{"compound": "Cs3PdH5", "space_group": "P4/mbm", "method": "r²SCAN", "density [g/cm³]": 4.04, "energy above competing phases [meV/atom]": -2, "cohesive energy [eV/atom]": 2.31}